Computed values

Formula	Space group	System	Theory	Remark	Result
Mo(cyclo[CCHCHCHCH])* on Mo(111)	-	-	rev-vdW-DF2	-	shortest bond from adsorbate Mo to surface Mo 2.48 Å; nearest surface Mo distance from adsorbate C 2.17 Å; longest C-C bond length in the adsorbate 1.46 Å; largest Mo-C bond length inside the adsorbate 2.61 Å
a-Al$_2$O$_3$ (7.2 OH/nm²)	-	Si atom (bonded to 3 H and N) of intact adsorbed SiH3(NEt2), surface coverage 0.90 nm⁻²	PBEsol ΔSCF on r2SCAN+rVV10 geometries	its lab check passed, but had no case like this; one small patch, and a learned potential made the glass; the surface is metastable, as it has a lower form	silicon 2p3/2 ionisation energy referred to the adsorbate-free surface's vacuum level after calibration against a single measured line 106.65 eV
glassy InGaZnO$_4$	-	In atom (with a share of the trapped electrons; neighbours O at 2.16, 2.18, 2.43 and 2.59 Å; nearest metal Ga at 2.75 Å; 1.73 Å from the defect) at an O vacancy holding one H (charge -1; as H on metal; the missing O was bonded to 1 In, 1 Ga and 1 Zn; nearest metals Ga at 1.4 Å, In at 1.7 Å, Zn at 2.2 Å, Zn at 3.3 Å and In at 3.5 Å)	LAK ΔSCF on r2SCAN geometries	not checked against measurements; a learned potential made the glass; metals trap two of the electrons, and in HSE06 such forms are almost never as stable as charge +1; without the cell's charged background, about 0.2 eV higher per unit of positive charge	In 3d core-level binding energy shift relative to the In average in the defect-free film -0.07 eV
polar o-phase HfO$_2$ with Zr replacing 50% of the cations plane by plane, in adjacent cation planes normal to its b axis	-	σ = 0, Hf$_{16}$Zr$_{16}$O$_{64}$ supercell	HSE06	-	calculated VBM–CBM gap (counting any defect levels) 5.8 eV
gas-phase dissociative ionization e⁻ + Co(MeCp) → Co + MeCp⁺ + 2 e⁻	-	-	CCSD(T)//ωB97X-D3(BJ)	not checked against measurements; a ground state's spin is unsure	reaction threshold energy from thermochemistry at 0 K 11.41 eV
Ta2Si	I4/mcm	-	r2SCAN+SOC	not checked against measurements	ρ₀λ product along a (constant mean free path approximation) 26.1 ×10⁻¹⁶ Ω m²; resistivity–mean free path product for transport along c, constant-λ approximation 19.4 ×10⁻¹⁶ Ω m²; directionally averaged resistivity–mean free path product, constant-λ approximation 23.4 ×10⁻¹⁶ Ω m²
the gas-phase dissociative electron attachment e⁻ + NiHF → NiH + F⁻	-	-	r2SCAN-D4//ωB97X-D3(BJ)	not checked against measurements	reaction threshold energy from thermochemistry at 0 K 1.26 eV
a-SiCN:H with 21 at.% H (modeled as Si$_{46}$N$_{32}$C$_{26}$H$_{28}$)	-	reaction Si-C + HF → Si-F + H-C of one molecule with one Si-C bond, one site picked for a low-lying product, d(Si–C) = 1.91 Å, attacked Si bound to 2 N + 2 C, leaving C to 1 H + 3 Si, ∠Si–C–X = 84°, 114°, 122°	r2SCAN on r2SCAN+rVV10 geometries	not checked against measurements; the glass is a bond-switching model; this glass's gap and easiest reactions may be those of defects	ΔE(free molecule + empty glass → pre-reaction complex) -0.53 eV
cubic NiAl	Pm$\bar{3}$m, No. 221	migration of the nitrogen interstitial, highest saddle point along the three-dimensional migration path, N adjacent to 2 Al and 2 Ni	r²SCAN	rough, from a coarse k-mesh	defect relaxation volume 10.3 Å^3
*W(OH) → *WO + *H on t-WSi$_2$(112) (tetragonal phase, Si-terminated)	-	-	rev-vdW-DF2	the barrier may be too low, as DFT didn't follow the whole path	TS O···H distance (bond cleavage) 1.39 Å; modulus of the imaginary harmonic frequency of the transition structure on a rigid slab 1397 cm^-1; transition-state net Bader charge of the adsorbate 0.03 e; zero-point energy correction to the forward activation energy -0.12 eV
H2 adsorbed on α-cristobalite SiO2(101) with 2.4 OSiMe3 and 2.4 OH per nm²	-	coverage 0.61 per nm², intact	r2SCAN+rVV10	not checked against measurements; one of several forms of this termination	adsorption energy E$_{ads}$ (negative = exothermic) -0.10 eV
freestanding HfO$_2$ membrane with (001) faces and 4 cation layers, derived from the polar oIII polymorph (Pca2_1)	-	c-axis polarization, per 26 Å² cell: 1 extra F⁻ on the positive side, 1 F in place of O on the negative side	LDA on r2SCAN+rVV10 geometries	not checked against measurements	γ$_{surf}$ (mean of both faces, relative to the crystal and free HF and H2O at 0 K) 1.2 J/m²; E$_{form}$ referenced to monoclinic P21/c bulk and free molecular HF and H$_2$O at 0 K 553.3 meV per cation; relative energy of the parent bulk polymorph, referenced to bulk monoclinic P21/c 48.6 meV per cation; E$_{vac}$(P+ face) − E$_{vac}$(P− face) -1.02 eV
elementary step AlH$_2$(hfac)* → hfac* + AlH$_2$* over Rh(111)	-	hfac: hexafluoroacetylacetonate	rev-vdW-DF2	this method missed its lab check; only an estimate, as no saddle converged	activation barrier relative to the adsorbed reactant 1.11 eV; saddle-point energy with respect to the gaseous reactant -1.97 eV
*Al(CH$_3$)$_3$F → *Al(CH$_3$)$_3$ + *F on Al$_3$Ti(110) (Al-terminated)	-	-	rev-vdW-DF2	this method missed its lab check	activation barrier relative to the adsorbed reactant 0.75 eV
an isolated pair of neutral Sc and Lu atoms	-	lowest electronic state found, relative to the separate atoms	scalar-relativistic ωB97M-V	not checked against measurements	interaction energy ΔE$_{int}$ at 0.3 Å 8471.6 eV; interaction energy ΔE$_{int}$ at 0.35 Å 5639.6 eV; interaction energy ΔE$_{int}$ at 0.4 Å 3859.1 eV; interaction energy ΔE$_{int}$ at 0.45 Å 2682.6 eV; interaction energy ΔE$_{int}$ at 0.5 Å 1908.4 eV; interaction energy ΔE$_{int}$ at 0.6 Å 1038.5 eV
monoclinic ZrO$_2$	-	vacancy on the O sublattice, orientation-averaged, oxygen site of coordination number 4, charge state +2, defects at 1E20/cm3, phonon scattering by carriers ignored	HSE06 (partly with r2SCAN force constants) + T-matrix and Boltzmann transport	the same calculation in r2SCAN missed its lab check on dopants that give free carriers; the defect's scattering is probably a little low; the host's anharmonic force constants fit less well than usual; a lower structure may have been missed; this charge state may not be the stable one	phonon heat conductivity at a temperature of 200 K 14.0 W/m-K; phonon heat conductivity at a temperature of 400 K 7.28 W/m-K; phonon heat conductivity at a temperature of 600 K 5.21 W/m-K
orthorhombic Sr$_2$Rh$_5$B$_4$	Fmmm, No. 69	r²SCAN geometry, a < b < c setting	PBEsol + Boltzmann transport with a constant mean free path	the same calculation in r2SCAN missed its lab check	apparent carrier conc. n$_{Hall}$ at 295 K (from magnitude of avg. R$_H$) 1.41 ×10²² cm⁻³; μ$_H$/λ at 295 K (mean free path λ in nm) 2.31 cm²/(V s)
gaseous InMeEt	-	name: ethyl(methyl)indium	ωB97X-D3(BJ)	-	In Hirshfeld charge 0.39 e; Hirshfeld charge of the methyl ligand -0.20 e; ethyl group Hirshfeld charge q(Et) -0.18 e; integrated spin density on the In atom (Hirshfeld partitioning) 0.69; CH3 spin population (Hirshfeld) 0.14; Hirshfeld spin density on the ethyl group 0.17
O DB (two Hf backbonds) + H near the a-HfO$_2$/ML-WSe$_2$ interface	-	1.0 Å into the a-HfO$_2$ from interface 2	HSE06+D3(BJ)	one site in one model; shallow levels aren't counted; a lower structure may be missing	energetically favored charge state across the whole bandgap of monolayer (ML) WSe$_2$ 0.00 e
amorphous SiBCN containing 8 atomic percent hydrogen (modeled as Si$_{28}$B$_{24}$N$_{54}$C$_8$H$_{10}$)	-	one CO2 molecule, static, min.-energy site, 1 cell, d(center–nearest atom) = 2.78 Å in pristine glass, min. contact d(O···H) = 2.21 Å	r2SCAN+rVV10	the glass is a bond-switching model; for the intact gas, which may also react with the glass	7th highest guest harmonic frequency in the frozen-host approximation 80 cm^-1; 8th highest guest harmonic frequency in the frozen-host approximation 70 cm^-1; 9th highest guest harmonic frequency in the frozen-host approximation 60 cm^-1
atomic F adsorbed on Si(111), with one Cl on each top Si atom	-	coverage of 0.87 nm⁻²	HSE06-D3//r2SCAN+rVV10	not checked against measurements; a bond of the surface opens	adsorption energy E$_{ads}$ (negative = exothermic) -2.62 eV; adsorption energy relative to ½ F$_2$ -1.84 eV
tetragonal LuB$_4$	P4/mbm, No. 127	r2SCAN-optimized geometry	r2SCAN+SOC + Boltzmann transport with a constant mean free path	the same calculation in r2SCAN missed its lab check; so anisotropic that a polycrystal's value can lie far from the mean	ordinary Hall coefficient for B ∥ a and ω$_{cτ}$ ≪ 1 at 295 K (R$_H$ < 0 for electrons) -1.68 ×10⁻¹⁰ m³/C; R$_H$ (ordinary, B → 0, B ∥ c, T = 295 K, negative if electron-like) -11.5 ×10⁻¹⁰ m³/C; directionally averaged low-field Hall coefficient R$_0$ at T = 295 K -4.93 ×10⁻¹⁰ m³/C
molybdenum interstitial in amorphous Cu$_{50}$Ta$_{50}$	-	atom relaxed after insertion at the largest voids, unweighted mean over sites	RPBE on r2SCAN geometries	the same calculation in r2SCAN missed its lab check; a learned potential made the glass; single hops understate the barrier to diffusion	activation energy of the lowest-barrier elementary jump 0.87 eV
GaN(10-10), with one OH on each top Ga and one H on each top N	-	etch step *Ga + *OH + HBr(g) → *Ga-Br + H2O(g) (HBr turning OH into H2O), 0.99 nm² cell	RPBE//r2SCAN+rVV10	not checked against measurements	energy of the separated products relative to the separated reactants -0.53 eV; energy change on forming the adsorbed products from the separated reactants -0.73 eV; desorption energy of the gas-phase product 0.20 eV
single W atom adsorbed on Cu(111)	-	-	RPBE	the same calculation in r2SCAN+rVV10 missed its lab check on barriers	E$_d$ (hopping, easiest direction) 0.013 eV
cubic BN	-	indium replacing boron (InB), N$_{defect}$ = 1E+20 cm-3, zero defect charge	r2SCAN + T-matrix and Boltzmann transport	this method missed its lab check	avg. phonon-defect scattering rate (ΔIFC only, f = 3 THz) 0.18 ns⁻¹; avg. phonon-defect scattering rate (ΔIFC only, f = 4 THz) 0.61 ns⁻¹; avg. phonon-defect scattering rate (ΔIFC only, f = 6 THz) 3.9 ns⁻¹; avg. phonon-defect scattering rate (ΔIFC only, f = 8 THz) 19 ns⁻¹; avg. phonon-defect scattering rate (ΔIFC only, f = 12 THz) 200 ns⁻¹; avg. phonon-defect scattering rate (ΔIFC only, f = 16 THz) 140 ns⁻¹
Al replacing Ga, plus added F, near the interface of an amorphous Al$_2$O$_3$ layer on amorphous InGaZnO$_4$	-	6.3 Å into the a-InGaZnO$_4$ from interface 1	r²SCAN	one site in one model; not checked against measurements	binding energy of F relative to interstitial F at 6.3 Å into the amorphous InGaZnO$_4$, positive for bound, E$_F$ at the a-InGaZnO$_4$ VBM -1.35 eV; energy to release F to an interstitial site 6.3 Å into amorphous InGaZnO$_4$, Fermi level at mid-gap of amorphous InGaZnO$_4$ -0.57 eV
GaN (wurtzite), Mg content 25% and Nb content 12.5% of cation sites	-	zero pressure, one Ga$_{30}$Mg$_{12}$Nb$_6$N$_{48}$ SQS	PBEsol	not checked against measurements	longitudinal sound velocity v$_{33}$^D 7.03 km/s
(0001)-oriented wurtzite ZnO with a hydroxyl-terminated surface carrying 5.6 bridged OH groups/nm²	-	reaction O-H* + HfCl4 → O-HfCl3* + HCl, A = 1.08 nm² per cell	optB88-vdW//r2SCAN+rVV10	r2SCAN+rVV10 missed its lab check on barriers; includes a rearrangement of the surface; other bonds change too; the polar slab has an unscreened field	barrier height measured from the adsorbed state 0.94 eV
diamond-cubic Ge	Fd$\bar{3}$m, No. 227	arsenic–arsenic defect pair (AsGe–AsGe), defect charge 0, lattice constants taken from experiment	r²SCAN	-	Ge Bader charge (mean of 3 atoms, 2.7 Å from defect centre) 0.10 e; Ge Bader charge (mean of 3 atoms, 3.7 Å from defect centre) 0.10 e; Ge Bader charge (mean of 3 atoms, 4.4 Å from defect centre) 0.03 e; Ge Bader charge (mean of 2 atoms, 4.5 Å from defect centre) 0.00 e; Ge Bader charge (mean of 3 atoms, 5.0 Å from defect centre) 0.01 e
neutral Ni atom interacting with a neutral Nb atom in vacuum	-	lowest-energy spin-unrestricted solution found	scalar-relativistic CCSD(T)	unlike r2SCAN's	2M_S at R = 0.6 Å 3
the rock-salt TiC(001) / fcc Cu(111) junction	-	listed from the bottom up, matched at 3:5 surface cells, strained by up to 1.3%, each crystal's close-packed rows turned from the last one's by 14°	r2SCAN + Landauer transport	this method missed its lab check on sharp joins of pure metals; an idealized interface	areal resistance 40.1 fΩ m²; mean electron reflection coefficient for incidence from the bottom TiC layer 92.2 %; mean electron reflection probability for incidence from the upper Cu 97.9 %; Landauer–Büttiker conductance per unit area 0.02370 ×10¹⁵ S/m²